Simulation summary

Crystal  Space group  Case  Method  Result  lab value
ilmenite LN  -  $\mathrm{Al_{Li}}$, substitution level 1/8  DFT (r2SCAN)  lattice parameter along the a axis 5.177 angstrom; unit cell dimension c 13.99 angstrom; ⟨d⟩ from the doped site to its 6 NNs 1.955 angstrom; relative change in volume per atom -2.873 %  -
MgScTaO5  Amm2  F substituting for O (site 2 of 6), 1 in 30  hybrid DFT (HSE06)  lattice parameter along the a axis 10.25 angstrom; b-axis lattice constant 3.904 angstrom; unit cell dimension c 10.16 angstrom; ⟨d⟩ from the doped site to its 4 NNs 2.310 angstrom; relative change in volume per atom 0.876 %  -
C15 TaCo$_{2}$  Fd$\bar{3}$m  -  DFT (r2SCAN)  lattice parameter along the a axis 6.755 angstrom  a = 6.72 Å (β, C15 Cu2Mg type, high-temperature phase)
MgZn$_{2}$S$_{2}$Te  Imm2  -  hybrid DFT (HSE06)  lattice parameter along the a axis 4.048 angstrom; b-axis lattice constant 4.097 angstrom; unit cell dimension c 17.23 angstrom; density 4.029 g/cm^3; average nearest-neighbor distance ⟨d$_{NN}$⟩ 2.441 angstrom; minimum distance between any two atoms 2.392 angstrom  -
Pt4S2Se3Te3  Pm  -  DFT-PBEsol  lattice parameter along the a axis 4.939 angstrom; b-axis lattice constant 3.833 angstrom; unit cell dimension c 13.23 angstrom  -
Sc$_{4}$As$_{3}$Te  Cmmm  $\mathrm{Zr_{Sc}}$ (next to 5 As and 1 Te), substitution level 1/16  DFT (r2SCAN)  lattice parameter along the a axis 7.902 angstrom; b-axis lattice constant 11.16 angstrom; unit cell dimension c 3.928 angstrom; ⟨d⟩ from the doped site to its 6 NNs 2.792 angstrom; relative change in volume per atom -0.110 %  -
Sc$_{2}$In$_{3}$GaN$_{6}$  C2/m  -  DFT (r2SCAN)  lattice parameter along the a axis 10.11 angstrom; b-axis lattice constant 4.557 angstrom; unit cell dimension c 6.432 angstrom; density 6.941 g/cm^3; average nearest-neighbor distance ⟨d$_{NN}$⟩ 2.212 angstrom; β (conventional cell) 108.2 degrees  -
Sc$_{3}$CoAg$_{2}$  Cmmm  -  DFT (r2SCAN)  lattice parameter along the a axis 4.631 angstrom; b-axis lattice constant 13.82 angstrom; unit cell dimension c 6.836 angstrom  -